- InGa3N4 (Amm2, No. 38), Pb-on-Ga substitution (site 1 of 2), biaxially strained by -0.5% in the (010) plane ({110} in cubic notation), 16.7% replaced by lead: DFT-PBE lattice parameter along the a axis 3.285 angstrom, length of lattice vector b 6.899 angstrom, cell length c 9.334 angstrom, avg. dopant–NN distance (4 neighbors) 2.213 angstrom, volumetric strain based on volume per atom 3.886 %
- manganese arsenide (MnAs) (Pnma, No. 62): DFT-PBEsol lattice parameter along the a axis 5.405 angstrom, length of lattice vector b 3.365 angstrom, cell length c 5.962 angstrom, crystallographic density D_x 7.954 g cm⁻³, mean nearest-neighbour (NN) spacing 2.331 angstrom, minimum atomic pair distance r_min 2.331 angstrom; vs experiment: MnAs (P63/mmc): density 6.18 g/cm³
- Co2Al3 (C2/m), Fe substituting for Co, 25% Fe: DFT-PBEsol lattice parameter along the a axis 8.596 angstrom, length of lattice vector b 2.741 angstrom, cell length c 6.467 angstrom, avg. dopant–NN distance (12 neighbors) 2.581 angstrom, volumetric strain based on volume per atom -0.095 %
- Co3Ni4Sn4 (P3m1, No. 156): DFT-PBEsol lattice parameter along the a axis 4.183 angstrom, cell length c 10.20 angstrom
- TaMoS2Se2 (R3m): PBE+D3(BJ) lattice parameter along the a axis 3.294 angstrom, cell length c 36.30 angstrom
- zinc silicon nitride (ZnSiN2) (R3m, No. 160), Ga-on-Si substitution, biaxially strained by -1.6% in the ordered crystal's own (0001) plane, 1 out of 7: DFT-PBE lattice parameter along the a axis 3.040 angstrom, cell length c 15.90 angstrom, average distance from the dopant site to its nearest neighbor 1.851 angstrom, volumetric strain based on volume per atom 0.597 %
- Sc2Se2Te, Bi-on-Te substitution in a sheet, substitution level 1/7: DFT-PBEsol lattice parameter along the a axis 3.920 angstrom, distance between the outermost atomic planes 6.574 angstrom, avg. dopant–NN distance (6 neighbors) 3.025 angstrom, relative variation of the area per atom -0.899 %
- Ga3Al2PAs4 (R3m), S substituting for As (site 4 of 4), 6.25% S: DFT-r2SCAN lattice parameter along the a axis 3.983 angstrom, cell length c 48.57 angstrom, avg. dopant–NN distance (4 neighbors) 2.463 angstrom, volumetric strain based on volume per atom -0.189 %
- Hg2ZnTe3 (P1, No. 1), Sb-on-Te substitution (site 3 of 6), substitution level 1/12: DFT-r2SCAN lattice parameter along the a axis 4.483 angstrom, length of lattice vector b 7.882 angstrom, cell length c 11.99 angstrom, avg. dopant–NN distance (4 neighbors) 2.664 angstrom, volumetric strain based on volume per atom -0.491 %
- GeSiN2O (Cc, No. 9): DFT-PBE lattice parameter along the a axis 9.211 angstrom, length of lattice vector b 5.689 angstrom, cell length c 5.030 angstrom, crystallographic density D_x 3.647 g cm⁻³, mean nearest-neighbour (NN) spacing 1.707 angstrom, cell angle beta (conventional cell) 90.71 degrees
- cubic copper diselenide, Co-on-Cu substitution, substitution level 1/8: DFT-PBEsol lattice parameter along the a axis 6.010 angstrom, avg. dopant–NN distance (6 neighbors) 2.380 angstrom, volumetric strain based on volume per atom -1.855 %
- In3Ga2P3As2 (Imm2, No. 44): DFT-PBE lattice parameter along the a axis 4.138 angstrom, length of lattice vector b 4.147 angstrom, cell length c 29.47 angstrom, crystallographic density D_x 4.771 g cm⁻³, mean nearest-neighbour (NN) spacing 2.524 angstrom, minimum atomic pair distance r_min 2.439 angstrom